Compound  Space group  System  Method  Remark  Computed smallest direct gap [eV]
TlGaSSe  #156  -  GW (G0W0@PBE)  doubtful: the step to a band edge, which was taken from another method's bands, may not hold here  0.434
W3MoSe6Te2  Pmm2  +5.4% shear strain between [010] and [001]  PBE+D3(BJ)  -  0.958